DFT results

## yttrium ruthenate (Fd-3m, No. 227), -3% biaxial (001) strain at constant perpendicular cell length
r2SCAN meta-GGA results
magnetic moment: 0.36 μB per atom

## Cr3Zn3O8 (R-3m), spins parallel
HSE06 hybrid DFT results
magnetic moment: 0.57 μB per atom